First-principles data

When NaLuPd6O8 (Pm-3) (r2SCAN structure) is calculated with r2SCAN+SOC (remark: it has a gap, or nearly one, in some functional, so may be no metal), the ⟨vF⟩ is 1.83 ×10⁵ m/s.

We ran r²SCAN on RbAu4In2 (I4/mcm, no. 140) (r2SCAN-optimized geometry) and found that its ⟨vF⟩ is 8.98 ×10⁵ m/s.

When Ca7Tl3N2 (Cmmm, no. 65) (r²SCAN meta-GGA geometry, axes labelled b, a, c from longest to shortest) is calculated with r²SCAN, the ⟨vF⟩ is 5.13 ×10⁵ m/s.

When Hf3Ni4Ge4 (Immm, no. 71) (structure optimized with r2SCAN, axes chosen so that c > b > a) is calculated with r2SCAN+SOC, the ⟨vF⟩ is 3.62 ×10⁵ m/s.

When shandite-type Rh3Pb2Se2 (r2SCAN-optimized geometry) is calculated with r2SCAN+SOC, the ⟨vF⟩ is 3.57 ×10⁵ m/s.

When ε-AuSn2 (structure optimized with r2SCAN, axes chosen so that c > b > a) is calculated with PBEsol, the ⟨vF⟩ is 6.44 ×10⁵ m/s.

We ran r2SCAN+SOC on ZrOsSi (Pnma, no. 62) (r²SCAN geometry, b < a < c setting) (remark: it has a gap, or nearly one, in some functional, so may be no metal) and found that its ⟨vF⟩ is 2.51 ×10⁵ m/s.

We ran HSE06 on NiRhP (P4/nmm, no. 129) (r2SCAN-optimized geometry) and found that its ⟨vF⟩ is 7.91 ×10⁵ m/s.

When LaRu4B4 (P42/n, no. 86) (r2SCAN-optimized geometry) is calculated with r²SCAN, the ⟨vF⟩ is 2.00 ×10⁵ m/s.

We ran PBEsol on Lu4Rh7Ge6 (Im-3m) (r2SCAN structure) and found that its ⟨vF⟩ is 3.56 ×10⁵ m/s.

We ran HSE06 on β′-AgZn (Pm-3m) (r2SCAN structure) and found that its ⟨vF⟩ is 17.1 ×10⁵ m/s.

When Ru2Al3 (I4/mmm, no. 139) (r2SCAN-optimized geometry) is calculated with LAK, the ⟨vF⟩ is 6.73 ×10⁵ m/s.

When Sc3OsC4 (Immm, no. 71) (structure optimized with r2SCAN, axes chosen so that c > b > a) is calculated with r2SCAN+SOC, the ⟨vF⟩ is 4.19 ×10⁵ m/s.

When rock-salt ScSe (Fm-3m, no. 225) (r2SCAN-optimized geometry) is calculated with r2SCAN+SOC (remark: the lattice has imaginary phonons at 295 K in one or more functionals), the ⟨vF⟩ is 7.04 ×10⁵ m/s.

When SrCu (P63/mmc, no. 194) (r2SCAN-optimized geometry) is calculated with r2SCAN+SOC (remark: without dispersion, so weakly bound layers or chains may lie too far apart), the ⟨vF⟩ is 6.31 ×10⁵ m/s.

When Li2AuGe (F-43m, no. 216) (r2SCAN-optimized geometry) is calculated with r²SCAN, the ⟨vF⟩ is 10.5 ×10⁵ m/s.